LAK on r2SCAN geometries run on non-crystalline Ga-Zn oxide of metal composition Ga:Zn = 1:5, metal with a share of the trapped electrons at an O vacancy holding one H (charge -1; with two electrons trapped on metals) (remark: such values missed their lab check; a learned potential made the glass; some sites may ionize in a larger cell; most sites are probably less stable than at charge +1) finished: size of the quadrupole coupling C_Q of ⁶⁷Zn (mean over 9 sites where that is Zn) = 25.8 MHz, size of the quadrupole coupling C_Q of ⁶⁷Zn (lowest of 9 sites where that is Zn) = 9.8 MHz, size of the quadrupole coupling C_Q of ⁶⁷Zn (highest of 9 sites where that is Zn) = 47.4 MHz, scatter (1σ) of the size of the quadrupole coupling C_Q of ⁶⁷Zn (over 9 sites where that is Zn) = 13.8 MHz
optB88-vdW//rev-vdW-DF2 run on Si2H6* → 2 SiH3* on Br-precovered Mo(110) (3.6 Br/nm²), 1.12 nm² of surface per periodic cell (remark: not checked against measurements; it may split as it lands; an adsorbed state may be short-lived) finished: reaction energy (each species adsorbed separately) = -1.91 eV
RPBE//rev-vdW-DF2 run on HfSi(210) surface reaction HfI2* → HfI* + I* (Si-terminated slab, cell edges b < c < a) (remark: this method puts whole depositions too far uphill) finished: reaction energy (each species adsorbed separately) = 0.95 eV
r2SCAN+rVV10 run on amorphous phase of MgSiO3, reaction Si-O + HF → Si-F + H-O of one molecule with one Si-O bond, for cleavage of an individual 1.59 Å Si–O bond chosen for a low-lying transition state, target Si bearing 4 O, departing O shared by 1 Si and 2 Mg at 90° and 135° to that bond (remark: a learned potential made the glass; other bonds change too; the attacked bond doesn't fully break; counted from a lower form of the glass) finished: zero-point correction to the reaction energy (from the free gas and the empty glass) = 0.13 eV
DFT (r2SCAN) run on Bi at the Σ5 (210)[001] symmetric tilt grain boundary in fcc Al, one solute atom per 0.89 nm² (remark: this method missed its lab check) finished: segregation energy from a substitutional site in bulk Al (negative if bound) (most stable site) = -1.40 eV
rev-vdW-DF2 run on CH3NH on Si-terminated CoSi2(111) (remark: this method missed its lab check) finished: formation energy (against CH4(g), NH3(g) and H2(g)) = -0.02 eV
DFT-PBEsol run on polar orthorhombic (Pca21) HfO2 with La on 6.25% of the cation sites and F on 3.12% of the anion sites, stress-free, one quasi-random Hf30La2O62F2 cell, uniform polarization reversal with oxygen crossing the cation planes, through Pbcm (remark: the same calculation in r2SCAN+rVV10 missed its lab check; real films switch at far lower fields) finished: intrinsic coercive field from the path's steepest slope (forward) = 18.3 MV/cm, intrinsic coercive field from the path's steepest slope (backward) = 17.5 MV/cm
PBEsol + transition-state theory with r2SCAN vibrations run on Al3Ti in I4/mmm, interstitial Ti, D022 structure (remark: the same calculation in r2SCAN missed its lab check on diffusion in compounds; its lowest form is Ti on Al's site plus Al interstitial) finished: log10 of the defect's own diffusion coefficient in cm²/s at 300 °C (along c) = -17.5